Calculated properties

When Sc2Mn2FeCo3C2 in Fmmm is calculated with DFT-PBEsol, the bulk modulus is 212 GPa. We ran DFT-PBEsol on Y3ScAl2In2N8 in P2/m and found that its bulk modulus is 189 GPa.